Calculated properties

Within r²SCAN, the vacancy-Si pair (V_O–Si_Hf) in ferroelectric orthorhombic HfO₂ (charge 0, at a 3-fold site of O, C1 symmetry) is found to have a mean Si–O distance (defect Si to 2 O neighbours) of 1.751 angstrom and a net integrated spin magnetization of 0 μB.